Relaxed structures from a DFT study of interstitial Au at the 30° Shockley partial in Si (Fd-3m)

They can include metastable forms and reference structures, such as a clean host or a free molecule. Learned potentials proposed many of the starting structures, and made any amorphous part.

The defect in the dipole's cell (AuSi576, charge +1), relaxed in r2SCAN:
577
Lattice="20.5541 -18.8822 0.9265 19.5229 18.8822 -0.7957 0 0 15.3992" pbc="T T T"
Si 11.997 9.029 -0.319
Si 27.567 9.823 -0.263
Si 16.501 5.887 -0.15
Si 25.38 6.671 -0.173
Si 25.362 9.019 -0.182
Si 14.239 9.804 -0.201
Si 14.275 12.17 -0.177
Si 16.549 3.531 -0.085
Si 23.22 3.532 -0.071
Si 23.17 5.884 -0.124
Si 18.725 6.667 -0.122
Si 18.71 9.023 -0.137
Si 20.933 9.806 -0.132
Si 20.944 12.162 -0.103
Si 23.163 12.949 -0.13
Si 16.514 12.953 -0.112
Si 23.2 15.305 -0.064
Si 21.013 2.741 -0.046
Si 16.576 15.312 -0.036
Si 18.816 16.109 -0.015
Si 12.377 -0.41 0.14
Si 18.905 -0.398 0.082
Si 14.548 0.39 0.067
Si 21.109 0.388 0.062
Si 25.708 -2.743 0.227
Si 12.419 -2.778 0.266
Si 28.083 -6.659 0.397
Si 10.287 -6.035 0.436
Si 10.283 -3.727 0.436
Si 30.058 -3.526 0.358
Si 30.343 -5.873 0.503
Si 8.049 -6.727 0.557
Si 5.882 -2.773 0.672
Si 5.957 -0.392 0.85
Si 33.061 -2.675 0.851
Si 3.794 0.411 0.942
Si 39.562 -0.405 1.071
Si 37.372 0.403 1.123
Au 31.022 -1.441 1.207
Si 4.069 2.765 1.163
Si 6.336 3.531 1.243
Si 33.193 -0.329 1.253
Si 6.378 5.896 1.318
Si 33.142 3.611 1.425
Si 33.14 5.951 1.477
Si 8.627 6.649 1.517
Si 30.927 2.898 1.633
Si 28.7 6.716 1.611
Si 28.688 9.055 1.633
Si 10.879 9.839 1.578
Si 9.187 -0.624 1.717
Si 10.95 2.695 1.68
Si 13.137 5.88 1.68
Si 26.503 5.898 1.74
Si 15.362 9.026 1.739
Si 13.173 3.517 1.761
Si 26.541 3.544 1.792
Si 19.841 5.881 1.812
Si 15.369 6.665 1.759
Si 22.058 6.664 1.802
Si 22.039 9.017 1.789
Si 17.594 9.807 1.785
Si 24.254 9.799 1.752
Si 24.257 12.148 1.777
Si 17.616 12.166 1.817
Si 19.844 12.953 1.832
Si 24.463 0.395 1.942
Si 17.676 2.743 1.863
Si 24.342 2.747 1.854
Si 19.893 3.527 1.868
Si 19.899 15.31 1.904
Si 22.122 16.107 1.885
Si 15.591 -0.4 2.041
Si 22.26 -0.401 1.979
Si 28.727 -0.347 1.963
Si 11.246 0.369 2.037
Si 17.795 0.391 2.004
Si 17.971 -16.109 2.095
Si 20.198 -15.317 2.078
Si 20.161 -3.536 2.112
Si 15.719 -2.753 2.127
Si 22.375 -2.753 2.118
Si 20.242 -12.96 2.15
Si 15.829 -12.153 2.204
Si 22.471 -12.18 2.167
Si 15.821 -9.805 2.229
Si 22.481 -9.821 2.196
Si 18.037 -9.024 2.192
Si 24.713 -9.047 2.242
Si 18.01 -6.672 2.179
Si 24.692 -6.687 2.219
Si 13.568 -5.905 2.242
Si 20.226 -5.89 2.169
Si 13.522 -3.552 2.192
Si 26.777 -3.545 2.219
Si 11.386 -9.064 2.349
Si 26.924 -5.903 2.297
Si 9.17 -2.884 2.328
Si 28.99 -2.776 2.328
Si 29.2 -9.849 2.4
Si 11.374 -6.726 2.371
Si 30.827 0.701 2.392
Si 31.463 -6.659 2.479
Si 6.944 -5.957 2.501
Si 6.963 -3.618 2.547
Si 33.722 -5.934 2.678
Si 7.26 0.366 2.698
Si 33.85 -3.584 2.83
Si 36.084 -2.773 2.858
Si 2.726 -0.406 2.86
Si 0.538 0.401 2.914
Si 36.318 -0.409 3.06
Si 34.175 0.457 3.217
Si 7.48 2.707 3.151
Si 34.221 2.821 3.33
Si 32.031 6.717 3.424
Si 9.749 3.434 3.536
Si 29.799 3.712 3.544
Si 9.753 5.826 3.476
Si 29.791 6.024 3.544
Si 11.996 9.029 3.534
Si 11.989 6.648 3.578
Si 27.582 9.809 3.585
Si 14.316 2.737 3.728
Si 27.652 2.774 3.718
Si 16.495 5.883 3.701
Si 23.18 5.883 3.724
Si 18.721 6.665 3.728
Si 25.391 6.674 3.673
Si 18.709 9.022 3.713
Si 25.369 9.024 3.665
Si 14.239 9.801 3.657
Si 20.933 9.807 3.717
Si 14.269 12.165 3.691
Si 20.951 12.164 3.745
Si 16.509 12.949 3.748
Si 23.172 12.951 3.718
Si 21.021 2.742 3.802
Si 16.541 3.525 3.767
Si 23.228 3.53 3.778
Si 16.597 15.307 3.85
Si 23.222 15.308 3.782
Si 18.947 -0.396 3.919
Si 25.495 -0.398 3.924
Si 14.435 0.387 3.948
Si 21.15 0.39 3.901
Si 27.665 0.41 3.905
Si 18.824 16.107 3.856
Si 21.282 -16.113 3.997
Si 23.523 -15.32 4.022
Si 19.044 -2.75 4.027
Si 12.223 -0.428 4.046
Si 16.909 -15.293 4.05
Si 23.577 -12.962 4.095
Si 16.928 -12.941 4.113
Si 19.146 -12.164 4.085
Si 19.145 -9.81 4.114
Si 21.368 -9.032 4.118
Si 21.342 -6.678 4.103
Si 16.898 -5.892 4.105
Si 23.566 -5.901 4.132
Si 16.839 -3.54 4.052
Si 23.485 -3.546 4.074
Si 12.412 -2.774 4.122
Si 25.693 -2.745 4.125
Si 25.819 -12.188 4.16
Si 12.508 -9.833 4.244
Si 25.84 -9.822 4.182
Si 14.712 -9.028 4.164
Si 14.689 -6.679 4.156
Si 28.08 -9.043 4.298
Si 28.081 -6.664 4.251
Si 10.244 -5.915 4.293
Si 10.224 -3.554 4.299
Si 30.321 -3.475 4.282
Si 8.047 -6.727 4.407
Si 30.323 -5.856 4.358
Si 5.923 -2.792 4.514
Si 6.138 -0.43 4.636
Si 32.617 -2.734 4.657
Si 3.932 0.392 4.745
Si 30.916 0.621 4.8
Si 32.976 -0.404 5.041
Si 39.516 -0.407 4.965
Si 37.329 0.404 5.036
Si 4.088 2.756 5.002
Si 6.35 3.52 5.076
Si 6.387 5.888 5.159
Si 33.136 3.635 5.272
Si 33.14 5.968 5.333
Si 30.935 2.886 5.392
Si 8.632 6.646 5.362
Si 10.875 9.838 5.43
Si 10.922 2.681 5.544
Si 13.127 5.869 5.534
Si 28.697 6.719 5.508
Si 28.688 9.056 5.505
Si 13.157 3.501 5.616
Si 26.536 3.55 5.643
Si 26.498 5.902 5.596
Si 15.363 6.655 5.612
Si 22.06 6.664 5.647
Si 15.361 9.016 5.591
Si 22.039 9.015 5.636
Si 17.594 9.8 5.636
Si 24.254 9.796 5.6
Si 24.254 12.144 5.63
Si 28.968 -0.37 5.731
Si 17.68 2.744 5.708
Si 24.337 2.749 5.712
Si 19.895 3.528 5.715
Si 19.844 5.881 5.658
Si 17.621 12.159 5.666
Si 19.85 12.949 5.68
Si 22.14 16.107 5.731
Si 15.626 -0.4 5.845
Si 17.821 0.393 5.824
Si 24.422 0.396 5.844
Si 19.917 15.306 5.757
Si 20.194 -15.314 5.938
Si 22.229 -0.402 5.86
Si 17.968 -16.108 5.961
Si 20.24 -12.957 6.005
Si 22.469 -12.172 6.021
Si 22.485 -9.813 6.047
Si 18.037 -9.023 6.044
Si 18.007 -6.672 6.033
Si 20.223 -5.891 6.022
Si 13.527 -3.556 6.04
Si 20.154 -3.538 5.968
Si 15.721 -2.754 5.968
Si 22.365 -2.754 5.978
Si 11.089 0.349 5.986
Si 15.83 -12.148 6.053
Si 15.822 -9.801 6.081
Si 24.718 -9.035 6.095
Si 24.706 -6.673 6.071
Si 13.572 -5.908 6.085
Si 26.94 -5.883 6.147
Si 26.901 -3.517 6.061
Si 29.142 -2.704 6.137
Si 29.2 -9.853 6.25
Si 11.387 -9.068 6.174
Si 11.377 -6.732 6.171
Si 31.447 -6.663 6.322
Si 9.146 -2.873 6.304
Si 6.939 -5.96 6.355
Si 6.948 -3.623 6.425
Si 33.693 -5.901 6.521
Si 33.73 -3.531 6.604
Si 7.097 0.395 6.65
Si 36 -2.764 6.679
Si 2.792 -0.405 6.66
Si 0.602 0.401 6.727
Si 36.163 -0.4 6.933
Si 9.145 -0.622 6.961
Si 33.953 0.421 7.049
Si 7.452 2.725 7.02
Si 34.165 2.786 7.171
Si 9.747 5.831 7.33
Si 32.027 6.726 7.278
Si 9.734 3.443 7.392
Si 29.845 3.554 7.394
Si 29.829 5.913 7.393
Si 11.985 6.648 7.429
Si 11.995 9.027 7.381
Si 27.567 9.823 7.435
Si 16.502 5.884 7.549
Si 25.38 6.672 7.525
Si 25.363 9.02 7.516
Si 14.234 9.809 7.498
Si 14.262 12.177 7.521
Si 14.329 2.736 7.574
Si 27.655 2.769 7.561
Si 16.549 3.529 7.615
Si 23.219 3.534 7.629
Si 23.17 5.885 7.576
Si 18.726 6.665 7.578
Si 18.712 9.02 7.563
Si 20.935 9.803 7.567
Si 20.948 12.159 7.596
Si 23.166 12.947 7.569
Si 16.505 12.952 7.586
Si 23.21 15.303 7.637
Si 25.618 -0.397 7.737
Si 27.828 0.422 7.656
Si 21.012 2.742 7.653
Si 16.562 15.312 7.662
Si 18.808 16.107 7.685
Si 21.299 -16.113 7.841
Si 12.378 -0.41 7.839
Si 18.902 -0.397 7.782
Si 14.548 0.39 7.766
Si 21.104 0.389 7.763
Si 16.868 -15.314 7.902
Si 23.537 -15.322 7.862
Si 23.584 -12.963 7.939
Si 19.133 -12.172 7.937
Si 16.825 -3.537 7.904
Si 23.516 -3.538 7.911
Si 19.028 -2.75 7.877
Si 25.743 -2.747 7.948
Si 16.911 -12.956 7.965
Si 25.826 -12.193 8.005
Si 19.143 -9.815 7.964
Si 25.844 -9.824 8.029
Si 14.705 -9.03 8.016
Si 21.367 -9.033 7.969
Si 14.678 -6.681 8.009
Si 21.347 -6.676 7.952
Si 16.887 -5.891 7.957
Si 23.573 -5.895 7.979
Si 12.419 -2.778 7.965
Si 12.491 -9.812 8.098
Si 28.082 -9.042 8.147
Si 28.084 -6.662 8.101
Si 10.288 -6.035 8.134
Si 10.283 -3.727 8.135
Si 30.326 -3.449 8.143
Si 30.32 -5.84 8.204
Si 8.049 -6.728 8.255
Si 5.889 -2.773 8.372
Si 32.598 -2.717 8.53
Si 5.963 -0.392 8.548
Si 3.803 0.411 8.639
Si 39.56 -0.407 8.766
Si 37.368 0.398 8.819
Si 4.072 2.766 8.862
Si 6.338 3.531 8.942
Si 32.819 -0.376 8.982
Si 6.379 5.895 9.018
Si 33.116 3.611 9.135
Si 33.134 5.95 9.18
Si 8.628 6.648 9.217
Si 28.696 6.721 9.313
Si 28.686 9.058 9.333
Si 10.876 9.838 9.277
Si 9.189 -0.625 9.416
Si 10.95 2.695 9.38
Si 30.908 2.874 9.358
Si 13.137 5.878 9.379
Si 26.501 5.9 9.439
Si 15.362 9.025 9.433
Si 13.173 3.516 9.461
Si 26.54 3.547 9.489
Si 19.842 5.881 9.512
Si 15.369 6.664 9.457
Si 22.058 6.665 9.502
Si 22.04 9.016 9.489
Si 17.594 9.806 9.482
Si 24.255 9.799 9.451
Si 24.258 12.147 9.477
Si 17.617 12.165 9.509
Si 19.845 12.951 9.528
Si 24.46 0.395 9.639
Si 17.676 2.743 9.563
Si 24.342 2.748 9.552
Si 19.892 3.527 9.568
Si 19.905 15.308 9.594
Si 22.127 16.107 9.58
Si 15.589 -0.399 9.741
Si 22.257 -0.4 9.676
Si 28.823 -0.377 9.655
Si 11.247 0.369 9.736
Si 17.793 0.392 9.704
Si 17.971 -16.115 9.796
Si 20.196 -15.318 9.778
Si 20.156 -3.538 9.806
Si 15.716 -2.753 9.828
Si 22.367 -2.753 9.805
Si 20.242 -12.961 9.85
Si 15.822 -12.155 9.905
Si 22.471 -12.178 9.866
Si 15.819 -9.806 9.929
Si 22.484 -9.819 9.895
Si 18.035 -9.026 9.891
Si 24.716 -9.042 9.942
Si 18.008 -6.674 9.878
Si 24.701 -6.68 9.919
Si 13.567 -5.904 9.943
Si 20.224 -5.891 9.867
Si 13.52 -3.551 9.892
Si 26.887 -3.529 9.911
Si 11.384 -9.059 10.049
Si 26.931 -5.892 9.996
Si 9.173 -2.884 10.028
Si 29.113 -2.706 9.991
Si 30.887 0.612 9.966
Si 29.2 -9.852 10.1
Si 11.372 -6.723 10.072
Si 31.451 -6.662 10.161
Si 6.946 -5.958 10.201
Si 6.967 -3.619 10.248
Si 33.701 -5.908 10.363
Si 33.744 -3.543 10.439
Si 7.262 0.366 10.399
Si 36.018 -2.773 10.521
Si 2.734 -0.407 10.553
Si 0.549 0.401 10.601
Si 36.297 -0.418 10.736
Si 34.13 0.386 10.822
Si 7.481 2.707 10.851
Si 34.204 2.768 11.006
Si 32.024 6.724 11.121
Si 9.749 3.434 11.236
Si 29.788 3.717 11.245
Si 9.754 5.825 11.176
Si 29.787 6.026 11.246
Si 11.996 9.027 11.229
Si 11.989 6.647 11.277
Si 14.238 9.803 11.346
Si 27.581 9.81 11.287
Si 14.316 2.737 11.428
Si 27.646 2.774 11.414
Si 16.495 5.883 11.4
Si 23.18 5.884 11.424
Si 18.721 6.665 11.428
Si 25.389 6.677 11.372
Si 18.709 9.022 11.411
Si 25.368 9.025 11.366
Si 20.933 9.807 11.416
Si 14.269 12.169 11.363
Si 20.95 12.164 11.443
Si 16.509 12.949 11.437
Si 23.172 12.95 11.417
Si 27.677 0.408 11.542
Si 21.02 2.743 11.501
Si 16.541 3.526 11.467
Si 23.227 3.531 11.475
Si 16.584 15.308 11.502
Si 23.222 15.308 11.48
Si 18.816 16.106 11.531
Si 18.945 -0.396 11.618
Si 25.505 -0.396 11.609
Si 14.435 0.387 11.649
Si 21.147 0.39 11.597
Si 21.287 -16.113 11.693
Si 16.888 -15.311 11.743
Si 23.526 -15.32 11.719
Si 23.483 -3.547 11.748
Si 19.043 -2.75 11.723
Si 12.223 -0.428 11.747
Si 16.919 -12.956 11.81
Si 23.579 -12.961 11.794
Si 19.138 -12.171 11.784
Si 19.141 -9.816 11.813
Si 21.365 -9.035 11.816
Si 21.34 -6.68 11.801
Si 16.897 -5.891 11.804
Si 23.564 -5.902 11.826
Si 16.838 -3.539 11.75
Si 12.413 -2.773 11.823
Si 25.688 -2.746 11.772
Si 25.82 -12.187 11.859
Si 12.506 -9.829 11.943
Si 25.841 -9.821 11.881
Si 14.711 -9.027 11.863
Si 14.688 -6.678 11.855
Si 28.085 -6.663 11.946
Si 28.082 -9.042 11.996
Si 10.244 -5.913 11.994
Si 30.325 -5.846 12.044
Si 10.224 -3.553 12.001
Si 30.325 -3.459 11.979
Si 8.046 -6.726 12.109
Si 5.923 -2.792 12.214
Si 6.138 -0.43 12.336
Si 32.614 -2.729 12.356
Si 3.931 0.392 12.444
Si 30.925 0.604 12.427
Si 39.528 -0.409 12.643
Si 32.984 -0.402 12.713
Si 37.346 0.402 12.696
Si 4.088 2.756 12.701
Si 6.35 3.52 12.776
Si 33.13 3.628 12.943
Si 6.387 5.889 12.858
Si 33.137 5.961 13.019
Si 30.933 2.861 13.072
Si 8.632 6.647 13.062
Si 10.878 9.836 13.126
Si 10.922 2.682 13.245
Si 13.128 5.869 13.233
Si 28.695 6.721 13.208
Si 28.688 9.058 13.207
Si 13.158 3.502 13.316
Si 26.532 3.554 13.335
Si 26.496 5.904 13.295
Si 15.362 6.658 13.309
Si 22.06 6.664 13.347
Si 15.361 9.021 13.284
Si 22.038 9.016 13.337
Si 17.593 9.804 13.334
Si 24.253 9.797 13.301
Si 24.252 12.145 13.331
Si 28.961 -0.358 13.394
Si 17.681 2.745 13.409
Si 24.336 2.749 13.409
Si 19.896 3.528 13.415
Si 19.844 5.882 13.358
Si 17.619 12.163 13.36
Si 19.848 12.952 13.377
Si 19.907 15.309 13.444
Si 22.132 16.108 13.425
Si 15.627 -0.4 13.546
Si 17.822 0.393 13.524
Si 24.421 0.395 13.527
Si 17.972 -16.111 13.647
Si 20.196 -15.314 13.631
Si 22.229 -0.402 13.553
Si 20.24 -12.958 13.701
Si 15.827 -12.152 13.748
Si 22.468 -12.174 13.718
Si 22.482 -9.816 13.745
Si 18.036 -9.025 13.742
Si 18.007 -6.673 13.732
Si 20.222 -5.892 13.72
Si 13.529 -3.556 13.741
Si 20.155 -3.538 13.661
Si 26.823 -3.529 13.719
Si 15.724 -2.754 13.669
Si 22.366 -2.754 13.661
Si 11.088 0.35 13.687
Si 15.821 -9.804 13.778
Si 24.714 -9.04 13.792
Si 24.7 -6.68 13.768
Si 13.573 -5.908 13.785
Si 26.932 -5.89 13.837
Si 29.028 -2.708 13.758
Si 29.201 -9.852 13.948
Si 11.387 -9.067 13.874
Si 11.377 -6.731 13.873
Si 31.457 -6.664 14.002
Si 9.144 -2.873 14.006
Si 6.937 -5.96 14.056
Si 6.945 -3.623 14.126
Si 33.711 -5.93 14.211
Si 33.794 -3.571 14.226
Si 36.043 -2.768 14.356
Si 2.787 -0.404 14.358
Si 0.595 0.401 14.422
Si 7.094 0.395 14.351
Si 36.222 -0.401 14.6
Si 34.049 0.47 14.643
Si 9.142 -0.621 14.661
Si 7.45 2.725 14.721
Si 34.188 2.821 14.841
Si 9.746 5.832 15.03
Si 32.031 6.718 14.971
Si 9.733 3.443 15.092
Si 29.842 3.543 15.069
Si 29.831 5.907 15.089
Si 11.985 6.649 15.128
Si 27.809 0.433 15.322
Si 14.329 2.737 15.274
Si 27.647 2.777 15.254
Si 25.603 -0.392 15.426
Si 21.296 -16.113 15.538
Si 16.889 -15.3 15.591
Si 23.536 -15.323 15.561
Si 23.583 -12.963 15.638
Si 19.14 -12.167 15.635
Si 16.831 -3.538 15.603
Si 23.494 -3.539 15.605
Si 19.036 -2.751 15.577
Si 16.919 -12.946 15.66
Si 25.826 -12.194 15.704
Si 19.145 -9.812 15.663
Si 25.841 -9.825 15.728
Si 14.706 -9.032 15.714
Si 21.368 -9.032 15.667
Si 14.678 -6.683 15.708
Si 21.345 -6.676 15.65
Si 16.888 -5.891 15.656
Si 23.57 -5.896 15.676
Si 12.492 -9.818 15.795
Si 28.08 -9.042 15.845
